Simulation summary

With CCSD(T)//ωB97X-D3(BJ), we obtain for gaseous H3PO4 (name: phosphoric acid) (remark: not checked against measurements; the ion is at best metastable) an adiabatic electron affinity of 0.05 eV and an anion vertical detachment energy of 0.56 eV.
With r²SCAN, we obtain for Al2O3 in R-3c (corundum-type structure, in shear on (0001) along [1-100], other stresses relaxed) a shear modulus (at small strain) of 151 GPa.
Calculations on the gas-phase reaction IrF3 → IrF2 + F with a collision-limit estimate on PBE0-D3(BJ) (remark: not checked against measurements) yield a log10 of an upper bound on the high-pressure rate constant in s⁻¹ (200 °C) of -17.6, a log10 of an upper bound on the high-pressure rate constant in s⁻¹ (300 °C) of -11.8 and a log10 of an upper bound on the high-pressure rate constant in s⁻¹ (400 °C) of -7.7.
With r²SCAN, we obtain for a C_Si center in orthorhombic ScSi in Cmcm a relaxation volume (192-site supercell) of -14.7 Å³, a distance from the defect atom to the nearest Si atom of 2.07 Å, a displacement of the C defect atom from the center of its site of 0.27 Å and a Bader charge of the C defect atom of -2.27 e.
Calculations on an F atom (bonded to Si of the surface; 1.4 Å below the adsorbate-free surface's top heavy atom) of reacted XeF2 (split into Xe (with no bond to the surface) and 2 × F (on Si)) on Si(100)-(2×1), with one Cl on each dimer atom (coverage 0.85 per nm²) with r²SCAN on r²SCAN+rVV10 geometries (remark: other products may be lower) yield a Bader charge of F (ground state) of -0.88 e, a Bader charge of F (with the core hole, counting its charge) of -0.09 e and an adsorbate's gain of Bader electrons with the core hole (which overstates the charge transfer) of 0.19.
With ωB97M-V//r²SCAN+rVV10, we obtain for the etch step *Hf + *OH + HF(g) → *Hf-F + H2O(g) (HF turning OH into H2O) on hydroxylated monoclinic HfO2(-111) with 2.3 terminal OH, 2.3 bridging OH and 2.3 H2O per nm² (1.31 nm² cell) (remark: not checked against measurements) an adsorption energy before reaction (negative if bound) of -0.71 eV, a reaction energy (from the separated reactants to the separated products) of -0.31 eV, a reaction energy (from the separated reactants to the separated products, at the best site found) of -0.48 eV and a reaction energy (from the separated reactants to the adsorbed products, before desorption) of -1.43 eV.
Calculations on a neutral Br atom interacting with a neutral Zr atom in vacuum (lowest electronic state found, the interaction energy over the bare nuclei's repulsion) with scalar-relativistic r²SCAN (remark: not checked against measurements) yield a screening function (0.3 Å apart) of 0.132, a screening function (0.35 Å apart) of 0.103, a screening function (0.4 Å apart) of 0.0818, a screening function (0.45 Å apart) of 0.0667, a screening function (0.5 Å apart) of 0.0545 and a screening function (0.6 Å apart) of 0.0348.
With r²SCAN-D4//ωB97X-D3(BJ), we obtain for the gas-phase dissociative ionization e⁻ + InMe(nPr) → In(nPr)⁺ + CH3 + 2 e⁻ (remark: not checked against measurements) a thermochemical threshold energy at 0 K of 7.85 eV.
Calculations on surface-bound SiH on the (111) facet of rhodium (1.01 nm² cell) with rev-vdW-DF2 yield a work function (15.9 per nm²) of 4.27 eV and a mean Bader charge per adsorbate (15.9 per nm²) of 0.48 e.
Calculations on a Zn atom (bonded to 4 O at 1.93 to 2.04 Å) in amorphous In-Ga-Zn oxide (In:Ga:Zn = 1:3:2) (defect-free, quenched sample 1) with LAK on r²SCAN geometries (remark: such values missed their lab check; a learned potential made the glass) yield a quadrupole coupling C_Q of ⁶⁷Zn of 32.5 MHz.
With optB88-vdW//PBE0-D3(BJ), we obtain for the gas-phase reaction BH2OCH(CH2N(CH3)2)(CH3) → CH3N(CH3)CH2CHCH2 + BH2OH (remark: the same calculation in ωB97M-V missed its lab check on main-group barriers) an activation enthalpy at 298 K (one step) of 236.7 kJ/mol.
With transition-state theory on optB88-vdW//r²SCAN+rVV10, we obtain for the reaction [C4H7O]* + Mo(PhEt)2 → [C4H7O]Mo(PhEt)* + PhEt (Mo(PhEt)2 = bis(ethylbenzene)molybdenum) at a full inhibitor layer of butanal (bound by butanal → C4H7O* + ½ H2; 4.0 per nm²), less one molecule per cell, on clean W(110) (1.48 nm² cell, gas at 10 Pa) (remark: not checked against measurements; from a constrained structure, not a true saddle; the true top may be higher; with estimated vibrations) a log10 of the net rate per site in s⁻¹, ignoring competing reactions (150 °C) of -7.1, a log10 of the net rate per site in s⁻¹, ignoring competing reactions (250 °C) of -6.3 and a log10 of the net rate per site in s⁻¹, ignoring competing reactions (350 °C) of -5.7.
Calculations on the (F_O + Li_Zn) complex in monoclinic InGaZnO4 in P2/m (Ga and Zn ordered in rows, charge +1, spin 1/2, on the O site with 3 In and 1 Zn at a mean 2.12 Å, about Cs symmetry, nucleus: O with 2 Ga at 1.91 to 2.09 Å and 2 Zn at 1.98 to 2.02 Å, 2.69 Å from the atom with the most spin, mean of 2 alike) with PBEsol on HSE06 geometries yield an isotropic ¹⁷O hyperfine coupling a of -0.11 MHz, an axial ¹⁷O hyperfine coupling b (A∥ = a + 2b) of -5.97 MHz, a quadrupole coupling eQVzz/h of ¹⁷O of -2.01 MHz and a net spin on the atom (in its Voronoi cell) of 0.034 electrons.
Calculations on the gas-phase ligand exchange WH2Cp2 + AlCl3 → WH2CpCl + AlCpCl2 with r²SCAN-D4//ωB97X-D3(BJ) (remark: not checked against measurements; DFT didn't confirm the whole path) yield a transition-state enthalpy at 298 K (relative to the separated reactants, singlet path, step 1 of 2) of 36.0 kJ/mol.
With rev-vdW-DF2, we obtain for Ru(C2H5)(CO)2* → Ru(CO)2* + C2H5* on Ru(10-11) (remark: this method puts whole depositions too far uphill) a reaction energy (each species adsorbed separately) of -0.23 eV.
Calculations on the gas-phase dissociative electron attachment e⁻ + Ti(NH2)2 → Ti(NH2)⁻ + NH2 with B2GP-PLYP-D3(BJ)//ωB97X-D3(BJ) (remark: not checked against measurements) yield a thermochemical threshold energy at 0 K of 3.39 eV.
With RPBE//rev-vdW-DF2, we obtain for NH3 on the Si-terminated (111) surface of CoSi2 (remark: the same calculation in rev-vdW-DF2 missed its lab check) an adsorption energy (negative if bound) of -0.47 eV.
With CCSD(T)//ωB97X-D3(BJ), we obtain for the gas-phase dissociative electron attachment e⁻ + CHF2OCH3 → CHF2OCH2 + H⁻ (parent molecule: difluoromethyl methyl ether) (remark: not checked against measurements) a thermochemical threshold energy at 0 K of 3.53 eV.
Calculations on a surface Ti atom (bonded to 5 N, and to N of the adsorbate; level with the adsorbate-free surface's top heavy atom; one of 3 alike) beside adsorbed atomic N on bare TiN(100) (coverage 0.86 per nm²) with r²SCAN on r²SCAN+rVV10 geometries (remark: a bond of the surface opens) yield a Bader charge of Ti (ground state) of 1.86 e, a Bader charge of Ti (with the core hole, counting its charge) of 1.49 e and a range of the initial-state Ti 2p3/2 shifts over the like atoms (highest less lowest) of 0.18 eV.
With ωB97M-V/C-PCM//B3LYP-D4, we obtain for Si-Br bond scission by H3PO4 in the halogen-etched Si model cluster Si(SiH3)3-Br in water (3 further explicit waters, etchant at 1 mol/L, associative path) (remark: this method missed its lab check) a Gibbs energy of the reactant complex relative to the separated reactants (25 °C) of 23.9 kJ/mol, a Gibbs energy of the first transition state relative to the separated reactants (Si-O forms, 25 °C) of 23.7 kJ/mol, a Gibbs energy of the intermediate relative to the separated reactants (adduct, 25 °C) of 19.8 kJ/mol and a Gibbs energy of the product complex relative to the separated reactants (25 °C) of -15.0 kJ/mol.
With optB88-vdW//rev-vdW-DF2, we obtain for the reaction Al(CH3)2Cl2* → Al(CH3)Cl2* + CH3* on Al-terminated γ-TiAl(110) (remark: this method puts whole depositions too far uphill) a reaction energy (each species adsorbed separately) of -0.11 eV.
Calculations on a free-standing (0001)-cut membrane of corundum-structured Ga2O3 (R-3c) comprising 6 cationic layers (indexed on a 5.0 × 5.0 × 13.4 Å cell, with 1 H2O taken up on each face per 22 Å² cell) with r²SCAN+rVV10 (remark: not checked against measurements; sensitive to the arrangement of H) yield a magnitude of the difference between its faces' vacuum levels of 0.01 eV and a change in ionisation energy from the bare film (from the bulk band edge, mean of both faces) of 0.77 eV.
With B3LYP-D4/C-PCM, we obtain for TS2 for NH3-assisted Ge–Si hydrolysis of GeH2(SiH3)-SiH3 (SiGe cluster model) in water (3 further explicit waters, etchant at 1 mol/L, direct path with no adduct; at this point: H transfer) a Ge-Si distance (bond to the leaving group) of 4.169 Å and a magnitude of the imaginary frequency of 1158 cm-1.
Calculations on the gas-phase DEA reaction RuF2Cl2 + e⁻ → RuFCl2 + F⁻ with ωB97M-V//ωB97X-D3(BJ) (remark: not checked against measurements; a ground state's spin is unsure) yield a thermochemical threshold energy at 0 K of -0.26 eV.